Formula  Symmetry  Functional  Result
Ba2Au2Ge  C2/m  r2SCAN  average QTAIM charge of Ba 1.30 e; average QTAIM charge of Au -1.00 e; average QTAIM charge of Ge -0.59 e
TaMo2Si6  C222  r2SCAN  average QTAIM charge of Ta 0.89 e; average QTAIM charge of Mo 0.25 e; average QTAIM charge of Si -0.23 e